Computed values

GGA-PBEsol gives Ag2KPSe4 (I-42m) (remark: doubtful: the gap is so narrow that the bands may be inverted) an average electron effective mass of 0.15 mₑ.

PBEsol+SOC gives MnCN2 (P-6m2) (remark: doubtful: the gap is so narrow that the bands may be inverted) an average electron effective mass of 1.60 mₑ.

HSE12+SOC gives HgSnTe4Zn2 (I-4) an average electron effective mass of 0.22 mₑ.

optB88-vdW predicts that Ag2FH2Rb (I4/mmm) has an average electron effective mass of 0.53 mₑ.

AM05 gives Na2HfBr2I4 (C2/m) an average electron effective mass of 1.25 mₑ.

WC gives HMg2P (R-3m) an average electron effective mass of 0.41 mₑ.

GAM gives IrLiSe2 (P-3m1) an average electron effective mass of 0.32 mₑ.

r2SCAN meta-GGA predicts that Rb2Li2TeSe (Imma) has an average electron effective mass of 0.28 mₑ.